Calculated properties

Sc6RuCo (space group I4/mmm), V_Co[0], 32-atom cell; DFT (PBEsol) (remark: doubtful); net spin magnetization integrated over the cell 1.173 μB
MgZn2S2Se (space group Cm), Ag substituting for Mg, 1 in 6; r2SCAN meta-GGA (remark: doubtful: the moment doesn't fit the electron count, so bands are partly filled on this k-mesh); net spin magnetization integrated over the cell 0.890 μB; max. atomic spin moment ms 0.177 μB
CuI2O6 (space group P2_1), Au_Cu, 1 in 4; DFT (PBEsol); net spin magnetization integrated over the cell 2 μB; max. atomic spin moment ms 0.511 μB
CsAgO (space group I4/mmm), Cu_i[0], 36-atom cell; r2SCAN meta-GGA; net spin magnetization integrated over the cell 1 μB; max. atomic spin moment ms 0.187 μB
LiBrF4 (space group I-4), neutral Br interstitial, 48-atom cell; mTASK (remark: doubtful); net spin magnetization integrated over the cell 0.340 μB; max. atomic spin moment ms 0.181 μB
Ca6TiO8 (space group Fm-3m), N_O (5-fold site), 6.25% N; DFT (PBEsol); net spin magnetization integrated over the cell 0.999 μB
Mg3MnO4 (space group Cmmm), V_Mg[0] (site 2 of 2), 32-atom cell; DFT (PBEsol); net spin magnetization integrated over the cell 0.000 μB; max. atomic spin moment ms 4.069 μB
CdZn5SeTe5 (space group P3m1), Sb_Se, 1 in 4; DFT-LDA (remark: doubtful: the moment doesn't fit the electron count, so bands are partly filled on this k-mesh); net spin magnetization integrated over the cell 0.544 μB; max. atomic spin moment ms 0.237 μB
Mo2Se3Te (space group P3m1), Zr substituting for Mo (next to 3 Se and 3 Te), 1 in 8; rev-vdW-DF2 (remark: doubtful: the moment doesn't fit the electron count, so bands are partly filled on this k-mesh); net spin magnetization integrated over the cell 1.514 μB; max. atomic spin moment ms 0.243 μB
Sr2TeBr2 (space group P-3m1), Se substituting for Br, 1 in 12; DFT-LDA; net spin magnetization integrated over the cell 0.999 μB; max. atomic spin moment ms 0.248 μB
Cs2AgNbSe4 (space group Fddd), Ti_Nb, 1 in 4; HSE06 hybrid DFT (remark: doubtful); net spin magnetization integrated over the cell 1 μB
Nb3Al2C (space group P4_132), Mn_Nb, 1 in 12; DFT (PBEsol); net spin magnetization integrated over the cell 2.059 μB; max. atomic spin moment ms 2.204 μB